Calculated properties

| formula | space group | method | formation energy [eV atom⁻¹] |
|---|---|---|---|
| Na<sub>2</sub>CdSe<sub>2</sub> | No. 115 | r2SCAN+rVV10 | -0.9 |